Within r2SCAN, ZnCd2Al3Bi3S3 (Cm) (remark: without LO-TO splitting) is found to have a maximum zone-center phonon frequency (no LO-TO splitting) of 404 cm-1.